Relaxed structures from a DFT study of N on O's site next to a vacancy of Y in Y2O3 (Ia-3); on the Y site with 6 O at a mean 2.28 Å

They can include metastable forms, forms that only their symmetry keeps from distorting, and reference structures, such as a clean host or a free molecule. Many lattices were held, and may come from another functional. Learned potentials proposed many of the starting structures, and made any amorphous part.

A supercell with the defect (1 N, 95 O and 63 Y atoms, net moment 2 μB), relaxed in HSE06:
159
Lattice="0 -10.6089 -10.6089 -10.6089 10.6089 0 10.6089 0 -10.6089" pbc="T T T"
O 6.801 -6.674 -20.176
O 9.566 -9.092 -19.861
O 1.385 -1.043 -19.749
Y 7.613 -5.309 -18.555
Y -2.297 -0.001 -18.557
Y 5.266 -2.658 -18.186
Y -0.007 2.631 -18.199
O 9.236 -6.318 -17.41
O 3.918 -4.28 -17.401
O 1.397 1.076 -17.432
O 6.36 -6.792 -17.311
O 1.025 -3.808 -17.333
O -1.026 -1.497 -17.334
O 6.801 -3.925 -16.963
O 3.841 -1.392 -16.981
O -1.486 1.405 -16.999
Y 7.958 -7.622 -15.918
Y 5.298 -5.304 -15.91
Y -0.02 -5.238 -15.885
Y 2.58 -3.022 -15.85
Y 0.02 -0.067 -15.887
Y -5.298 0 -15.91
Y 5.294 -0.024 -15.92
Y 2.647 2.317 -15.938
Y -0.002 5.306 -15.899
Y -2.58 -2.282 -15.849
O 1.683 -1.234 -14.955
O 3.851 -6.714 -14.877
O -1.682 -4.07 -14.95
O 9.122 -3.925 -14.864
O -3.851 1.409 -14.878
O 1.543 -4.532 -14.608
O -1.542 -0.772 -14.608
O 4.299 -3.817 -14.513
O -4.299 -1.487 -14.513
O 6.344 -1.486 -14.517
O 1.067 1.536 -14.538
O -1.046 3.807 -14.532
O 3.916 -9.57 -14.429
O 6.694 -6.343 -14.429
O 3.939 1.059 -14.416
Y 5.305 -7.956 -13.618
Y -2.361 -5.351 -13.388
Y 2.356 0.04 -13.387
Y 3.008 -5.318 -13.286
Y -3.008 0.015 -13.286
Y 7.605 0.01 -13.264
Y -2.308 5.299 -13.264
Y 0.018 -7.931 -12.923
Y 5.29 -2.666 -12.907
Y -5.29 -2.638 -12.908
Y -0.017 2.626 -12.923
O 1.399 -6.346 -12.054
O 6.684 -4.256 -12.102
O -3.78 -4.209 -12.064
O 3.784 -1.093 -12.064
O -6.684 -1.048 -12.102
O -1.397 1.04 -12.052
O 1.384 4.207 -12.109
O 4.274 -6.818 -11.97
O -4.274 1.514 -11.971
O 6.341 1.497 -11.99
O 4.268 3.808 -11.989
O -1.044 6.789 -11.992
N -0.336 -3.045 -11.818
O 0.495 -2.102 -11.83
O 1.5 -9.222 -11.658
O -1.458 -6.557 -11.654
O 6.754 -1.369 -11.655
O 1.46 1.256 -11.653
O -1.5 3.916 -11.658
O 3.832 -3.941 -11.617
O -3.832 -1.364 -11.617
Y 0.004 -10.597 -10.615
Y 2.687 -7.624 -10.606
Y -7.952 -2.308 -10.613
Y -5.321 0.017 -10.605
Y 5.3 0.015 -10.611
Y -2.685 2.319 -10.605
Y 7.966 2.33 -10.615
Y 2.644 2.975 -10.615
Y -5.288 5.288 -10.605
Y -0.004 5.292 -10.615
Y 5.309 5.289 -10.61
Y -2.657 7.612 -10.613
Y 0.095 -5.379 -10.524
Y -2.753 -2.923 -10.504
Y 2.752 -2.38 -10.505
Y -0.091 0.075 -10.524
O 3.808 1.371 -9.567
O 1.495 6.67 -9.595
O -1.495 9.244 -9.595
O 1.526 -3.947 -9.501
O -1.523 -1.356 -9.503
O -6.794 1.377 -9.546
O -3.815 3.927 -9.546
O 1.043 3.788 -9.25
O 1.057 -6.793 -9.212
O -1.38 -4.24 -9.2
O -4.273 -3.803 -9.219
O -6.344 -1.5 -9.236
O 4.274 -1.501 -9.218
O 1.38 -1.066 -9.194
O -1.056 1.49 -9.212
O -4.265 6.804 -9.236
O -3.928 1.048 -9.101
O 6.685 1.054 -9.148
O -6.679 4.256 -9.101
O 3.926 4.251 -9.147
O -1.386 6.347 -9.14
Y 0 -2.652 -8.295
Y -5.304 2.652 -8.285
Y 5.305 2.652 -8.307
Y 0 7.956 -8.328
Y 2.334 -5.315 -7.905
Y -7.613 -0.014 -7.943
Y -2.333 0.011 -7.906
Y 2.997 0.004 -7.946
Y -2.995 5.319 -7.943
Y 2.297 5.306 -7.948
Y 0.007 2.674 -7.59
Y -5.266 7.963 -7.577
O -3.923 -1.052 -6.773
O 1.374 1.015 -6.8
O -1.397 4.229 -6.822
O -6.686 6.357 -6.773
O -3.918 9.585 -6.792
O 1.042 -3.805 -6.671
O -1.042 -1.5 -6.672
O -6.339 1.483 -6.673
O 4.25 1.488 -6.701
O -4.27 3.821 -6.674
O 3.808 -1.379 -6.353
O 1.486 3.901 -6.389
O -3.84 6.697 -6.371
O -1.488 1.371 -6.336
O -9.121 3.934 -6.335
Y -2.656 -2.312 -5.288
Y 0.003 -0.001 -5.291
Y 2.651 2.318 -5.309
Y -2.648 2.985 -5.33
Y -5.295 5.327 -5.312
Y -7.952 7.617 -5.288
O 1.487 -1.38 -4.255
O -3.821 1.375 -4.263
O -6.789 3.928 -4.263
O 1.047 1.497 -3.923
O -1.068 3.767 -3.93
O -6.343 6.79 -3.907
O -1.385 -1.044 -3.8
O -3.941 4.243 -3.808
O -9.225 6.349 -3.799
Y 0 -2.652 -2.991
Y -5.306 2.651 -3.009
Y 2.309 0.005 -2.656
Y -7.605 5.295 -2.655
O -1.383 1.098 -1.5
O -9.565 9.124 -1.382
O -6.753 6.673 -1.046
